| compound | symmetry | system | theory | remark | result |
|---|---|---|---|---|---|
| YCuS₂ | P2₁2₁2₁ | Sb dopant on a S site (site 1 of 2), 1-in-16 replacement | vdW-DF-C09 | doubtful | net spin magnetization integrated over the cell 0.238 μB; maximum local spin moment 0.073 μB |
| Ca₂Pd | P6̄2m | (101̄0) surface plane, film 6.8 angstroms in thickness | DFT-LDA | doubtful: it includes the strain energy of another functional's geometry | specific surface energy 0.76 J/m2 |
| Rh₅Zn | P4/mmm | (101) surface plane, film 13.1 angstroms in thickness | r²SCAN+D3(BJ)-ATM | - | vacuum work function 4.61 eV |
| InGa₇P₅As₃ | Cm | neutral P-site vacancy (site 5 of 5), 32-atom host supercell, chemical potentials taken from the elemental phases | DFT-LDA | doubtful: it includes the strain energy of another functional's geometry | formation energy E_f 3.26 eV |
| MgIrRhAl | F4̄3m | neutral antisite Al on the Ir sublattice, 32-atom supercell | AM05 | - | density of states N(E) averaged over approximately EF ± 0.4 eV 0.234 states/eV per atom |
| Sn2PtS6 | C2/m | - | mBEEF | - | calculated energy band gap 1.71 eV |
| A15 Nb3Si | Pm-3n | - | optB86b-vdW | - | density of states N(E) averaged over approximately EF ± 0.4 eV 1.096 states/eV per atom |
| Mg₅Zn₄ | I4/mmm | Ga dopant on a Zn site, 1-in-12 replacement | r2SCAN meta-GGA | - | cell parameter a 8.777 Å; c 4.213 Å; ⟨dNN⟩ (dopant site, 12-fold coordination) 2.919 Å; change in cell volume per atom 0.481 % |
| ZrSnGeSiO₈ | Pm | - | MACE-MPA-0 (machine-learned potential) | - | volume per atom 10.9 Å3/atom |
| CoRh₃Cu₄Al₈ | Imm2 | - | PET-OMat-S (machine-learned potential) | - | vt (polycrystal) 3.486 km s⁻¹; θD from elastic constants 487.8 K |
| Bi5S7 | C2/m | - | r²SCAN+SOC | - | density of states N(E) averaged over approximately EF ± 0.4 eV 0.265 states/eV per atom |
| MnPt₃O₈ | - | neutral O-site vacancy (next to 3 Pt) in a sheet, 36-atom supercell | HISS | not the ground state | conduction band minimum below the vacuum level 5.87 eV |
| Mg₂PbMnO₆ | R3 | Li dopant on a Mg site (site 1 of 2), 1-in-8 replacement | HSE06 hybrid DFT | doubtful: it includes the strain energy of another functional's geometry | substitution energy E_sub 4.45 eV |
| Zr₂Pt₃Si₄ | Cmce | (110) surface plane, film 7.6 angstroms in thickness | HSE06 hybrid DFT | - | density of states N(E) averaged over approximately EF ± 0.2 eV 0.263 states/eV per atom |
| MoPt3Ni3 | P63/m | neutral Ni vacancy, 28-atom cell | r2SCAN meta-GGA | - | density of states N(E) averaged over approximately EF ± 0.4 eV 0.914 states/eV per atom |
| MgCd₃Ta₂Pd₁₈ | I4mm | - | DFT (PBEsol) | - | density of states N(E) averaged over approximately EF ± 0.4 eV 0.708 states/eV per atom; energy relative to the composition-weighted average of Mg₂TaPd₉ and Cd₂TaPd₉ in their P4/mmm forms 0.487 meV atom⁻¹ |
| Fe₂PtAu | P4/mmm | - | SevenNet-l3i5 (machine-learned potential) | - | volume per atom 15.1 Å3/atom |
| LaPd₄Ga | Cmmm | - | r²SCAN+D3(BJ)-ATM | - | density of states N(E) averaged over approximately EF ± 0.4 eV 0.334 states/eV per atom |
| BaLa2Co | P-3m1 | - | DFT (PBEsol) | - | density of states N(E) averaged over approximately EF ± 0.4 eV 1.024 states/eV per atom; G_Hill 9.75 GPa; Hill-averaged Young's modulus 25.51 GPa; single-crystal elastic constant C11 45.01 GPa; single-crystal elastic constant C12 19.80 GPa; single-crystal elastic constant C13 11.43 GPa |
| Hf₃FeN | Cmcm | Al dopant on a Fe site, 1-in-6 replacement | SCAN+rVV10 | doubtful: it includes the strain energy of another functional's geometry | substitution energy E_sub 0.06 eV |
| SnSi₂Ge₃ | P4̄m2 | Sb dopant on a Ge site (site 2 of 4), 1-in-12 replacement | r2SCAN meta-GGA | - | substitution energy E_sub 0.97 eV |
| HfSb₂ | I4/mcm | (101) surface plane, film 6.8 angstroms in thickness | optB88-vdW | - | density of states N(E) averaged over approximately EF ± 0.2 eV 0.548 states/eV per atom |
| SiSn | C2 | - | HSE06 hybrid DFT | - | cell parameter a 13.20 Å; unit-cell edge length b 5.978 Å; c 9.406 Å; density ρ 4.592 g cm⁻³; average distance from each atom to its closest neighbor 2.495 Å; cell angle beta (conventional cell) 134.3 ° |
| Y₂Fe₃Si | P6₃/mmc | - | r2SCAN meta-GGA | doubtful; without LO-TO splitting | maximum zone-center phonon frequency (no LO-TO splitting) 258 cm-1 |
| LaRhAsO | P4/nmm | - | mBEEF | doubtful: it includes the strain energy of another functional's geometry | formation energy per atom -2.23 eV per atom |
| Ti₃Te₂Se₂ | Pm | Br dopant on a Se site (site 2 of 4), doped with 12.5% bromine | revTPSS | - | density of states N(E) averaged over approximately EF ± 0.4 eV 0.665 states/eV per atom |
| Cr3Si-type V₃Pt | - | Sn dopant on a Pt site, 1-in-8 replacement | r²SCAN+SOC | - | density of states N(E) averaged over approximately EF ± 0.4 eV 1.060 states/eV per atom |
| SrPdZnSn₂ | - | thin film exposing the (100) face, ~9 Å thick, indexed on the ordered crystal's axes, outermost Pd replaced by Ni | HSE06 hybrid DFT | - | vacuum work function 3.81 eV |
| andalusite (Al₂SiO₅) | - | Cu dopant on a Si site, 1-in-4 replacement | MACE-MPA-0 (machine-learned potential) | - | substitution energy E_sub 9.30 eV |
| Zr₈Ir₃Rh₃Co₂ | Cm | - | DFT (PBEsol) | - | calculated energy band gap 0.00 eV |
| Rh₂Ga₂Ge | C2/m | - | DFT (PBEsol) | - | volume per atom 15.5 Å3/atom |
| CaTl₂O₄ | Cmcm | neutral Ca-site vacancy, 42-atom host supercell, chemical potentials taken from the elemental phases | DFT (PBEsol) | - | formation energy E_f 8.82 eV |